Task: estimate the PBEsol on r2SCAN+rVV10 geometries result for a free-standing (101)-cut membrane of rutile-structured TiO2 (P42/mnm) comprising 2 cationic layers (zero adsorbate coverage) (remark: not checked against measurements; these methods wrongly put other TiO2 phases below rutile).
Answer: excess energy over the rutile-type (P42/mnm) bulk crystal 774.4 meV per cation